First-principles data

- VZr2N3 (I4/mmm): DFT (PBE) density 6.720 g/cm³, mean distance to the nearest neighbour 2.176 Å, lattice constant a 3.178 Å, lattice constant c 13.48 Å, mean distance from the V site to its 6 nearest neighbours 2.239 Å
- MoTaS<sub>2</sub>Se<sub>2</sub> (#6): PBE+D3(BJ) density 7.277 g/cm³, mean distance to the nearest neighbour 2.469 Å, lattice constant a 5.709 Å, lattice constant b 3.300 Å, lattice constant c 6.364 Å, β of the conventional cell 108.3 °
- Pb<sub>2</sub>SnS<sub>3</sub> (#139): DFT (PBE) density 6.594 g/cm³, mean distance to the nearest neighbour 2.940 Å, lattice constant a 4.212 Å, lattice constant c 17.86 Å, mean distance from the Pb site to its 6 nearest neighbours 2.988 Å
- GaInO<sub>3</sub> (#161): DFT (PBE) density 6.733 g/cm³, mean distance to the nearest neighbour 1.998 Å, lattice constant a 5.324 Å, lattice constant c 14.02 Å, mean distance from the Ga site to its 6 nearest neighbours 2.053 Å
- Na2Hg (I4/mcm): DFT (PBE) density 4.469 g/cm³, mean distance to the nearest neighbour 3.223 Å, lattice constant a 7.575 Å, lattice constant c 6.387 Å, mean distance from the Hg site to its 10 nearest neighbours 3.229 Å
- Pt<sub>6</sub>CoNi (#99): DFT (PBEsol) (remark: not the ground state) density 19.09 g/cm³, mean distance to the nearest neighbour 2.702 Å, lattice constant a 3.824 Å, lattice constant c 7.660 Å, mean distance from the Ni site to its 12 nearest neighbours 2.708 Å
- ReMoTe<sub>4</sub> (#187): rev-vdW-DF2 density 8.604 g/cm³, mean distance to the nearest neighbour 2.719 Å, lattice constant a 3.588 Å, lattice constant c 13.72 Å, mean distance from the Te site to its 3 nearest neighbours 2.719 Å
- VTaS<sub>5</sub> (#6), 10 GPa: DFT (PBEsol) density 5.849 g/cm³, mean distance to the nearest neighbour 2.252 Å, longest distance from S to its first shell of neighbours 2.400 Å, change in volume -20.44 %